Computed values

Compound, Space group, Functional, Result
Ag2SrGeF8, P2/m, r2SCAN, mean atoms-in-molecules (AIM) basin volume for Ag 20.6 Å^3; mean atoms-in-molecules (AIM) basin volume for Sr 17.6 Å^3; mean atoms-in-molecules (AIM) basin volume for Ge 5.5 Å^3; mean atoms-in-molecules (AIM) basin volume for F 13.7 Å^3
Zn3Co4Mn2, P-3m1, r2SCAN, mean atoms-in-molecules (AIM) basin volume for Mn 11.2 Å^3; mean atoms-in-molecules (AIM) basin volume for Co 12.5 Å^3; mean atoms-in-molecules (AIM) basin volume for Zn 11.9 Å^3
Pd5Cu2Bi, I4/mmm, r2SCAN, mean atoms-in-molecules (AIM) basin volume for Pd 16.1 Å^3; mean atoms-in-molecules (AIM) basin volume for Cu 11.1 Å^3; mean atoms-in-molecules (AIM) basin volume for Bi 18.5 Å^3
LaPdCuP2, I-4m2, r2SCAN, mean atoms-in-molecules (AIM) basin volume for La 20.1 Å^3; mean atoms-in-molecules (AIM) basin volume for Pd 17.2 Å^3; mean atoms-in-molecules (AIM) basin volume for Cu 12.4 Å^3; mean atoms-in-molecules (AIM) basin volume for P 17.9 Å^3